Calculated properties

Ni2SeTe in R3m, No. 160, 2D slab, 3-layer-thick film by PBE+D3(BJ) → avg. NN distance rNN 2.368 Å, thickness d from the bottommost to the topmost atom 15.97 Å, avg. interlayer spacing 6.218 Å
SnSi2Ge3 in Imm2, No. 44, (010) surface, 12.0 Å layer with hydrogen surface passivation by DFT (PBEsol) → theoretical energy band gap 0.5 eV
InSb3Te6, Cl substituting for Te (site 5 of 6) in a sheet, 1 in 12 by DFT (PBEsol) → substitutional energy -0.6 eV
Ti2Pt2GeSi in R3m, No. 160, (11-20) surface, film 8.3 angstroms in thickness by PW91 → conduction band minimum below the vacuum level 4.2 eV
Ge4S2SeTe, 2D slab by r2SCAN+rVV10 (remark: doubtful) → conduction band minimum below the vacuum level 3.3 eV
SnO, F substituting for O in a sheet, 25% F by DFT (PBE) → work function φ 2.9 eV
CuGa2SiN4 in P-6m2, No. 187, neutral nitrogen vacancy (VN) (next to 3 Cu), supercell size: 32 atoms, reference: pure elements by DFT (PBE) (remark: doubtful: the cell isn't fully relaxed) → defect formation enthalpy ΔHf -0.6 eV
Ga2AlAs3 in P3m1, No. 156, neutral arsenic vacancy (VAs) (next to 4 Ga), calculated in a cell of 24 atoms by PBE+D3 (remark: doubtful: the moment doesn't fit the electron count, so bands are partly filled on this k-mesh) → total magnetic moment per cell 0.776 Bohr magnetons, maximum site-projected spin moment 0.106 Bohr magnetons
CoNiSi4 in I41/amd, No. 141, (110) surface, film 3.8 angstroms in thickness by DFT (r2SCAN) → average DOS within approximately ±0.2 eV of the Fermi level 0.444 states/eV per atom
BaNbS3 in P63/mmc, No. 194 by DFT (r2SCAN) → mean atomic volume 24 Å^3/atom
LaLu5ScAlO12 in Cm, No. 8 by DFT (r2SCAN) → average distance between Al and its 4 nearest neighbours 1.792 Å, average distance between Sc and its 4 nearest neighbours 1.969 Å
Al3GaSb4 in P-43m, No. 215 by PBE+D3(BJ) → K0 54 GPa
hcp zinc in P63/mmc, No. 194, (10-11) surface, film 8.3 angstroms in thickness by DFT (PBE) → work function φ 4.2 eV [expt.: Zn (P63/mmc): work function 4.27 eV (mean of literature values)]
Co4Pd3 in C2/m, No. 12 by SevenNet-l3i5 (machine-learned potential) → K0 164 GPa
Cs2NF in Imm2, No. 44 by DFT (PBEsol) → lowest q = 0 optical phonon frequency ν_opt (minus sign if imaginary) -140.1 cm^-1
HfSn2S5Se, phosphorus replacing sulfur (PS) (site 3 of 5) in a sheet, with 20% phosphorus by DFT (r2SCAN) (remark: doubtful) → work function φ 6.2 eV
cesium monosilicide in Cmcm, No. 63, neutral nitrogen interstitial (N_i), calculated in a cell of 36 atoms by DFT (PBEsol) → greatest distance moved by any host atom 0.301 Å
Zr3Ag in Pm-3m by DFT (PBE) → average DOS within approximately ±0.4 eV of the Fermi level 1.231 states/eV per atom
WMoTe4 in Pmn21, No. 31 by DFT (r2SCAN) (remark: doubtful: it includes the strain energy of another functional's geometry) → ΔEf -0.2 eV atom⁻¹
Si2GeSn in Pmma, No. 51, (100) surface, 4.0 Å layer with hydrogen surface passivation by DFT (PBE) → ionization potential 4.7 eV
BaTaSbO6 in P312, No. 149 by DFT (PBEsol) (remark: without LO-TO splitting) → highest phonon wavenumber at q = 0 (without LO–TO splitting) 719 cm^-1
MoTaS4 in P-6m2, No. 187, neutral hydrogen interstitial (H_i), supercell size: 24 atoms, reference: pure elements by optB88-vdW (remark: doubtful: it includes the strain energy of another functional's geometry) → defect formation enthalpy ΔHf -0.5 eV
Tl9Sb2AsS9 in P3m1, No. 156 by MACE-MPA-0 (machine-learned potential) → G_VRH 4.76 GPa, VRH-averaged elastic modulus E 12.59 GPa, Γ-point frequency of the computational cell's topmost phonon branch 344.5 cm^-1, energy of mixing ΔE_mix (reference states: Tl3AsS3 and Tl3SbS3, both in space group R3m) 2.472 meV/atom
SnCuO2 in P4mm, No. 99 by PBE+D3(BJ) → mean atomic volume 16 Å^3/atom